Task: estimate the HSE06 ΔSCF on r²SCAN+rVV10 geometries result for an F atom (bonded to B; one of 2 alike) of intact adsorbed BF3 on fluorinated monoclinic HfO2(-111), with 18.3 F per nm² (coverage 0.76 per nm²) (remark: its lab check passed, but had no case like this; the surface is metastable, as it has a lower form; a bond of the surface opens).
Answer: binding energy Eb of the fluorine 1s level with respect to the vacuum level of the surface without adsorbates (calibrated to one measured line) 692.76 eV